Simulation summary

According to DFT-PBEsol, a neutral O vacancy in AgNCO (space group R-3) (24-atom cell, from the pure elements) has a ΔE_f of 0.48 eV.
According to PET-OMAD-S (machine-learned potential), the neutral Au vacancy (site 5 of 5) in tetragonal Au12InMg3 (space group P4/mmm, tetragonal) (32-atom supercell, elemental reference states) has a ΔE_f of 0.47 eV.